Computed values

compound & space group & case & method & remark & WF [eV] \\
\hline
TiSiNbGe3 & C2 & (100) surface plane, 8.6 Å thick film & rev-vdW-DF2 & - & 4.4 \\
V5Al & Cmmm & (100) surface plane, 8.6 Å thick film & LDA & - & 5.2 \\
Ti3Nb2C4 & C2/m & (001) surface plane, 19.6 Å thick film & N12 & - & 3.1 \\
Li2RuSnO6 & Pnn2 & (100) surface plane, 9.8 Å thick film & optPBE-vdW & doubtful & 6.4 \\
V4Fe5Al & P4/mmm & (110) surface plane, 8.0 Å thick film & PBEsol & - & 4.8 \\
Cu2Al3 & P-3m1 & (11-20) surface plane, 4.1 Å thick film & HISS & doubtful & 4.5 \\
LiH2N & - & neutral Li vacancy in a sheet, 48-atom supercell & LAK & doubtful & 4.9 \\
La2Y4Sn3O2 & I4/mmm & (101) surface plane, 13.7 Å thick film & PBEsol & - & 2.6 \\
La2PdAl6 & P-3m1 & (10-10) surface plane, 15.7 Å thick film & TASK & - & 2.6 \\
V10Mn & C2/m & (001) surface plane, 14.6 Å thick film & r²SCAN+rVV10 & - & 4.0 \\
CaFAt & - & Na-on-Ca substitution in a sheet, 1 in every 8 substituted & r2SCAN & doubtful & 6.0 \\
La2RhPdGe4 & Amm2 & (110) surface plane, 6.2 Å thick film & r2SCAN & - & 3.9 \\
BaScAu & P4/nmm & (100) surface plane, 12.0 Å thick film & r²SCAN+D3(BJ)-ATM & - & 2.5 \\
CoGe2 & I4/mcm & (101) surface, 3.8 Å film & HSE06 & - & 4.7 \\
ScPtAl & Pnma & (001) surface, 15.0 Å film & optPBE-vdW & - & 3.8 \\
Y6AuSe5 & C2/m & (010) surface, 6.1 Å film & SOGGA & - & 3.0 \\